Calculated properties

At the optB88-vdW//rev-vdW-DF2 level, the reaction WOCl4* → WOCl3* + Cl* on Si-terminated tetragonal WSi2(112) precovered with 7.2 H per nm² (1.24 nm² cell) (remark: the same calculation in rev-vdW-DF2 missed its lab check on clean surfaces' barriers; the layer rearranges into a higher form than its reference, and a lower one may exist; DFT didn't follow the whole path) shows an ETS − EIS, with the adsorbed reactant as initial state of 0.77 eV.

According to rev-vdW-DF2, the reaction CH2NC(CH3)NCH* → CHNC(CH3)NCH* + H* on Al/Ru-terminated RuAl(110) (remark: this method missed its lab check) has an ETS − EIS, with the adsorbed reactant as initial state of 0.22 eV.